DFT results

r2SCAN meta-GGA gives Co$_{2}$Ge$_{2}$U (#139) a maximum atomic magnetic moment μ$_{max}$ of 2.30 μB, a magnetization of 0.04 T, an abs((N_↑ − N_↓)/(N_↑ + N_↓)) at E$_{F}$ of 11 % and an energetic preference for ferromagnetism over the lowest-lying alternative ordering of -69 meV per magnetic atom.

r2SCAN+rVV10 predicts that double perovskite Ba$_{2}$NiO$_{6}$W has a maximum atomic magnetic moment μ$_{max}$ of 1.67 μB, a magnetization of 0.00 T and an energetic preference for ferromagnetism over the lowest-lying alternative ordering of -22 meV per magnetic atom. When Ba2NiO6W (Fm-3m) is measured, the ordered moment is 2.3 μB (perovskite, for Ni, neutron diffraction).

r2SCAN meta-GGA gives Fe$_{2}$GaPt (#123) a maximum atomic magnetic moment μ$_{max}$ of 2.94 μB, a magnetization of 1.22 T, an abs((N_↑ − N_↓)/(N_↑ + N_↓)) at E$_{F}$ of 40 % and an energetic preference for ferromagnetism over the lowest-lying alternative ordering of 29 meV per magnetic atom.

r2SCAN+rVV10 gives Au$_{4}$Gd$_{3}$Mg (#229) (remark: the magnetic order is undecided) a maximum atomic magnetic moment μ$_{max}$ of 7.15 μB, a magnetization of 1.47 T, an abs((N_↑ − N_↓)/(N_↑ + N_↓)) at E$_{F}$ of 1 % and an energetic preference for ferromagnetism over the lowest-lying alternative ordering of 0.0 meV per magnetic atom.